Simulation summary

* ordered CdS₀.₅Se₀.₅ in Cm: DFT (PBEsol) energy relative to the Cm order with 44% unlike pairs 1.252 meV/atom